Calculations on SnFCl (space group P4/nmm) with DD-PBE0 yield a calculated direct gap Eg,dir of 4.099 eV.
Calculations on ScIn6GaN8 (space group P3m1) with HSE yield a calculated direct gap Eg,dir of 1.216 eV.
Calculations on ordered Mg0.2Zn0.8Se (space group I-4m2) ((001) biaxial strain, ε = -3%) with HSE yield a calculated direct gap Eg,dir of 2.632 eV.
Calculations on CaZn3Te4 (space group P-4m2) with evGW@r2SCAN yield a calculated direct gap Eg,dir of 2.742 eV.